Computed values

The F(O) defect (site 4 of 4) in monazite-type calcium selenate (site fraction 1/16) was studied in TPSSh, where its calculated widest gap near the Fermi level equals 2.866 eV, its calculated gap between filled and empty levels equals 1.700 eV, its net spin moment of the cell equals 1 μB and its largest spin moment on one atom equals 0.244 μB.
ordered Mg0.75Zn0.25Se in No. 121 was studied in DFT (LDA), where its mean electron effective mass equals 0.16 electron masses.
Within DFT-HSE06, the intermetallic V4Ru4Ni5 (100) surface in No. 87 (slab thickness = 9.2 Å) is found to have a work function of 4.25 eV.
Within DFT-PBEsol, intermetallic MnCoPtNi6 in No. 8 is found to have a density of 10.91 g/cm³, a mean distance to the nearest neighbour of 2.445 Å, a lattice constant a of 7.960 Å, a lattice constant b of 3.538 Å, a lattice constant c of 7.541 Å and a β of the conventional cell of 108.6 °.
The Hg(i) (q = 0) defect in HgSe (mercury selenide) in No. 62 (32-atom cell, Hg-rich growth conditions) was studied in HSE06+D3(BJ) (remark: doubtful: it includes the strain energy of another functional's geometry), where its formation energy equals 1.25 eV.
The Ca(Sr) defect in SrZrPI in No. 160 (site fraction 1/7) was studied in DFT-PBEsol (remark: doubtful: the average over energy may be far from the value at the Fermi level itself, and can even change the other way), where its density of states within about 0.4 eV of the Fermi level equals 0.578 states/eV per atom.
Within SOGGA, Fe3CuSb4Te4 in Pm (remark: not the ground state) is found to have a net magnetic moment of 0.57 μB per atom.
Within rev-vdW-DF2, a (101) slab of HfTiSi (hafnium titanium silicide) in No. 129 (slab thickness = 9.9 Å) (remark: doubtful: it includes the strain energy of another functional's geometry) is found to have a surface energy of 2.78 J/m².
A (001) slab of Sr2NF (strontium nitride fluoride) in No. 227 (slab thickness = 7.9 Å) was studied in DFT-HSE06, where its surface energy equals 0.49 J/m².
A (11-20) slab of InSnSb (indium tin antimonide) in No. 186 (slab thickness = 6.4 Å) was studied in DFT (LDA) (remark: doubtful: it includes the strain energy of another functional's geometry), where its surface energy equals 0.43 J/m².
intermetallic Y2Cu2Ga in No. 65 was studied in optB88-vdW, where its calculated band gap equals 0.00 eV.
The (11-20) surface of Y4PtZn2Al in R-3m (5.0 Å film) was studied in DFT-r2SCAN, where its mean distance to the nearest neighbour equals 2.891 Å, its distance between the film's outermost nuclei equals 3.207 Å and its shortest distance between two atoms equals 2.786 Å.
A (10-10) slab of Sc6AgTe2 (scandium silver telluride) in No. 189 (slab thickness = 6.7 Å) was studied in DFT-r2SCAN, where its mean distance to the nearest neighbour equals 2.880 Å, its distance between the film's outermost nuclei equals 4.776 Å and its shortest distance between two atoms equals 2.759 Å.
Y2SiSe in No. 141 was studied in r²SCAN+SOC, where its density of states within about 0.2 eV of the Fermi level equals 0.140 states/eV per atom.
A (010) film of CaZrO3 (about 10 Å thick (on the ordered crystal's own axes)) was studied in DFT-r2SCAN, where its calculated smallest direct gap equals 2.197 eV.
intermetallic Zr8Rh in No. 139 was studied in PBEsol+DMFT, where its largest lasting moment of a d shell in the paramagnet equals 0.017 μB, its largest instantaneous moment of a d shell equals 1.235 μB and its mass enhancement of the quasiparticles equals 1.005.
The S(P) (q = 0) defect in KNa2PO3S in No. 8 (32-site supercell, all Δμ = 0 relative to the elemental phases) was studied in MS-B86bl (remark: doubtful: it includes the strain energy of another functional's geometry), where its formation energy equals 5.02 eV.
The Sb(Au) defect in auricupride (AuCu3) (site fraction 1/8) was studied in DFT-r2SCAN (remark: doubtful), where its substitution energy equals 0.74 eV.
Within LMBJ, AgZnPS2O2 in No. 5 is found to have a mean electron effective mass of 0.83 electron masses.
PdPt3O2Cl4 in No. 12 was studied in PBEsol+DMFT, where its largest lasting moment of a d shell in the paramagnet equals 0.089 μB and its largest instantaneous moment of a d shell equals 0.842 μB.
Within r²SCAN+D3(BJ), the Bi(Se) defect (site 3 of 4) in Cd5HgSe6 (cadmium mercury selenide) in No. 146 (site fraction 1/12) is found to have a net spin moment of the cell of 1 μB and a largest spin moment on one atom of 0.294 μB.
Within N12-SX, a (110) slab of TiRhAs (titanium rhodium arsenide) in No. 216 (slab thickness = 6.2 Å) is found to have an electron affinity of 3.69 eV.
Sr2Sn3O8 (strontium tin oxide) in No. 12 was studied in HSE06+BSE, where its reflectance at 589 nm equals 10.37 % and its refractive index at 589 nm equals 1.950.
The V(In) (q = 0) defect (site 2 of 3) in In6AlSb7 (indium aluminum antimonide) in No. 119 (28-site supercell, all Δμ = 0 relative to the elemental phases) was studied in DFT-r2SCAN, where its formation energy equals 2.96 eV.
the intermetallic YZr4Ru5 (110) surface in No. 123 (slab thickness = 4.6 Å) was studied in DFT-PBEsol, where its surface energy equals 2.04 J/m².
Within DFT-r2SCAN, the H(O) defect (4-fold site) in A-type lanthanum oxide (site fraction 1/27) is found to have a lattice constant a of 3.938 Å, a lattice constant c of 6.116 Å, a mean distance from the doped site to its 4 nearest neighbours of 2.446 Å and a change in volume per atom of -0.049 %.
A two-dimensional (2D) nanosheet of Al2Se5 (aluminum selenide) in No. 12 (4L) was studied in HSE06+D3, where its ionization potential equals 5.91 eV.
Within TPSS, the V(Ti) (q = 0) defect in HfGa2-type TiAl2 (24-atom cell, Ti-rich growth conditions) (remark: doubtful: it includes the strain energy of another functional's geometry) is found to have a formation energy of 2.34 eV.
the La2Fe2P2N (110) surface in No. 12 (slab thickness = 10.4 Å) was studied in PET-OMat-S (machine-learned potential), where its surface energy equals 1.11 J/m².
Within DFT-r2SCAN, the Al(Zn) defect in intermetallic RhZnSn in No. 216 (site fraction 1/8) is found to have a density of states within about 0.4 eV of the Fermi level of 0.440 states/eV per atom.
Within r²SCAN+rVV10, the Zr(Hf) defect (site 2 of 2) in intermetallic Hf3TaRu4 in No. 123 (site fraction 1/12) (remark: doubtful: it includes the strain energy of another functional's geometry) is found to have a substitution energy of 0.30 eV.
the intermetallic Ni2AuAgSn4 (010) surface in No. 12 (slab thickness = 6.1 Å) was studied in DFT (LDA), where its calculated band gap equals 0.00 eV.